- SrMgPt2Al in I-4m2: DFT (r2SCAN) reflectivity at 450 nm 45 %, reflectivity at 550 nm 59 %, reflectivity at 633 nm 60 %, reflectivity at 650 nm 60 %
- La2N in P-3m1: r2SCAN+rVV10 reflectivity at 450 nm 16 %, reflectivity at 550 nm 42 %, reflectivity at 633 nm 53 %, reflectivity at 650 nm 53 %
- VRh3 in Pmmn: DFT (r2SCAN) reflectivity at 450 nm 72 %, reflectivity at 550 nm 72 %, reflectivity at 633 nm 71 %, reflectivity at 650 nm 70 %
- SrRuGa2 in R-3m: DFT (r2SCAN) reflectivity at 450 nm 55 %, reflectivity at 550 nm 61 %, reflectivity at 633 nm 63 %, reflectivity at 650 nm 63 %
- TbB2C2 in P4/mbm: DFT (r2SCAN) reflectivity at 450 nm 20 %, reflectivity at 550 nm 21 %, reflectivity at 633 nm 44 %, reflectivity at 650 nm 46 %
- Ti3RhC in Cmcm: DFT (r2SCAN) reflectivity at 450 nm 48 %, reflectivity at 550 nm 52 %, reflectivity at 633 nm 56 %, reflectivity at 650 nm 56 %
- LaMgAg in P-62m: DFT (r2SCAN) reflectivity at 450 nm 55 %, reflectivity at 550 nm 61 %, reflectivity at 633 nm 64 %, reflectivity at 650 nm 65 %
- Sc2RhIrGa4 in Amm2: DFT (r2SCAN) reflectivity at 450 nm 47 %, reflectivity at 550 nm 47 %, reflectivity at 633 nm 57 %, reflectivity at 650 nm 57 %
- Ni2FeGe in P4/mmm: DFT (r2SCAN) reflectivity at 450 nm 60 %, reflectivity at 550 nm 65 %, reflectivity at 633 nm 66 %, reflectivity at 650 nm 65 %
- TiRhIr6 in Fm-3m: DFT (r2SCAN) reflectivity at 450 nm 67 %, reflectivity at 550 nm 74 %, reflectivity at 633 nm 70 %, reflectivity at 650 nm 70 %
- LiVS2 in P-3m1: DFT (r2SCAN) reflectivity at 450 nm 29 %, reflectivity at 550 nm 27 %, reflectivity at 633 nm 24 %, reflectivity at 650 nm 24 %
- RhIn3 in Pnma: DFT (r2SCAN) reflectivity at 450 nm 54 %, reflectivity at 550 nm 56 %, reflectivity at 633 nm 56 %, reflectivity at 650 nm 56 %
- Zr3Ir in Cmcm: DFT (r2SCAN) reflectivity at 450 nm 55 %, reflectivity at 550 nm 57 %, reflectivity at 633 nm 59 %, reflectivity at 650 nm 59 %
- LaNiPtGa2 in P4/nmm: DFT (r2SCAN) reflectivity at 450 nm 49 %, reflectivity at 550 nm 53 %, reflectivity at 633 nm 59 %, reflectivity at 650 nm 60 %
- Y2Cu3Zn in Fmmm: DFT (r2SCAN) reflectivity at 450 nm 44 %, reflectivity at 550 nm 75 %, reflectivity at 633 nm 79 %, reflectivity at 650 nm 79 %
- La2Pt3GaGe4 in P-4m2: DFT (r2SCAN) reflectivity at 450 nm 48 %, reflectivity at 550 nm 49 %, reflectivity at 633 nm 51 %, reflectivity at 650 nm 51 %